First-principles data

1. Co3Zn (space group P-6m2): MACE-MPA-0 (machine-learned potential) elastic stiffness c44 65.57 GPa, ν_VRH 0.307
2. Lu3Ni2PdPb3 (space group P-62m): SevenNet-l3i5 (machine-learned potential) elastic stiffness c44 30.47 GPa, Γ-point frequency of the computational cell's topmost phonon branch 166.2 cm^-1, ΔE_mix vs. P-62m LuNiPb and P-62m LuPdPb 28.90 meV atom⁻¹, ν_VRH 0.384, polycrystalline longitudinal sound velocity 3.040 km s⁻¹, polycrystalline shear wave velocity 1.319 km s⁻¹
3. K2NaBi (space group P6_3/mmc): DFT (PBEsol) elastic stiffness c44 7.29 GPa, ν_VRH 0.232, polycrystalline longitudinal sound velocity 2.774 km s⁻¹, polycrystalline shear wave velocity 1.639 km s⁻¹, Debye temperature (elastic) 159.7 K
4. Ta3V3Nb (space group R-3): PET-OMat-S (machine-learned potential) elastic stiffness c44 28.72 GPa, Γ-point frequency of the computational cell's topmost phonon branch 219.0 cm^-1, ΔE_mix vs. R-3 Ta6Nb and R-3 V6Nb 22.53 meV atom⁻¹, ν_VRH 0.436, polycrystalline longitudinal sound velocity 4.189 km s⁻¹, polycrystalline shear wave velocity 1.410 km s⁻¹
5. Ti3Mo2Pt (space group P4/mmm): EAM (force field) elastic stiffness c44 94.31 GPa, ν_VRH 0.326, polycrystalline longitudinal sound velocity 5.440 km s⁻¹, polycrystalline shear wave velocity 2.762 km s⁻¹, Debye temperature (elastic) 362.6 K
6. Ca6PdSb2 (space group P-62m): MACE-MPA-0 (machine-learned potential) elastic stiffness c44 27.38 GPa, ν_VRH 0.236
7. La2RhPtP2 (space group P-6m2): SevenNet-l3i5 (machine-learned potential) elastic stiffness c44 31.54 GPa, ν_VRH 0.379, polycrystalline longitudinal sound velocity 4.277 km s⁻¹, polycrystalline shear wave velocity 1.891 km s⁻¹, Debye temperature (elastic) 229.9 K
8. BZrN2Cl (space group I-4m2): PET-MAD-S 1.6 (machine-learned potential) elastic stiffness c44 17.85 GPa, ν_VRH 0.391, polycrystalline longitudinal sound velocity 6.945 km s⁻¹, polycrystalline shear wave velocity 2.941 km s⁻¹, Debye temperature (elastic) 412.3 K
9. ScCo4Sn2Ge4 (space group I-42m): PET-OMat-S (machine-learned potential) elastic stiffness c44 61.47 GPa, ν_VRH 0.305, polycrystalline longitudinal sound velocity 5.106 km s⁻¹, polycrystalline shear wave velocity 2.705 km s⁻¹, Debye temperature (elastic) 355.0 K
10. ruthenium dioxide (RuO2) (space group P4_2/mnm): MACE-MPA-0 (machine-learned potential) elastic stiffness c44 82.88 GPa, ν_VRH 0.358
11. CsNa2TaSe4 (space group I-42m): MACE-MPA-0 (machine-learned potential) elastic stiffness c44 8.09 GPa, Γ-point frequency of the computational cell's topmost phonon branch 266.4 cm^-1, ν_VRH 0.318, polycrystalline longitudinal sound velocity 2.675 km s⁻¹, polycrystalline shear wave velocity 1.383 km s⁻¹, Debye temperature (elastic) 141.6 K
12. IrRhNi2 (space group I-4m2): SevenNet-0 (machine-learned potential) elastic stiffness c44 105.5 GPa, ν_VRH 0.401, polycrystalline longitudinal sound velocity 5.149 km s⁻¹, polycrystalline shear wave velocity 2.098 km s⁻¹, Debye temperature (elastic) 303.1 K
13. Sr4CaTe5 (space group I4/mmm): MACE-MPA-0 (machine-learned potential) elastic stiffness c44 16.72 GPa, ν_VRH 0.239, polycrystalline longitudinal sound velocity 3.737 km s⁻¹, polycrystalline shear wave velocity 2.188 km s⁻¹, Debye temperature (elastic) 216.9 K
14. Co3CuAl4 (space group P4/mmm): MACE-MPA-0 (machine-learned potential) elastic stiffness c44 118.0 GPa, ν_VRH 0.280, polycrystalline longitudinal sound velocity 6.918 km s⁻¹, polycrystalline shear wave velocity 3.823 km s⁻¹, Debye temperature (elastic) 555.3 K
15. InAl4P5 (space group I-4): PET-OMat-S (machine-learned potential) elastic stiffness c44 56.50 GPa, ν_VRH 0.261, calculated Vickers hardness (empirical relation) 6.599 GPa, polycrystalline longitudinal sound velocity 6.863 km s⁻¹, polycrystalline shear wave velocity 3.901 km s⁻¹, Debye temperature (elastic) 461.9 K
16. HfTi2C2N (space group P3m1): PET-OMat-S (machine-learned potential) elastic stiffness c44 174.3 GPa, ν_VRH 0.221, polycrystalline longitudinal sound velocity 7.686 km s⁻¹, polycrystalline shear wave velocity 4.600 km s⁻¹, Debye temperature (elastic) 685.5 K